We ran r2SCAN+rVV10 on the reaction Si-O + HBr → Si-Br + H-O of one molecule with one Si-O bond in glassy SiO2 (single site chosen for a low-energy product: bond length 1.62 Å, Si under attack with 4 O neighbors, departing O with 2 Si neighbors and a bond angle of 143°) (remark: barely checked against measurements; a learned potential made the glass; probably about 0.2 eV too low, to judge by coupled cluster on molecules) and found that its relative TS energy ΔETS (w.r.t. the gas-phase reactant and guest-free glass) is 1.10 eV and its barrier to reaction from the molecule's energetically most favourable state beside the bond is 1.44 eV.